Q: What does DFT-HSE06 give for the (010) surface of Mo2C in Pnnm (7.8 Å film) (remark: doubtful: it includes the strain energy of another functional's geometry)?
A: The surface formation energy is 3.28 J/m^2.